{"compound": "adsorbate-free Ag(111)", "system": "Cl atom (bonded to 3 Ag of the surface) of the adsorbed product of the step TiCl4 → TiCl3* + Cl*, coverage 0.87 per nm²", "method": "r2SCAN+rVV10", "remark": "the product may have lower forms", "d_min(Cl_ads–Ag_surf) [Å]": 2.59, "max. Cl-Ag bond length (adsorbate-substrate) [Å]": 2.65, "height relative to the topmost heavy atom of the surface before adsorption [Å]": 2.0}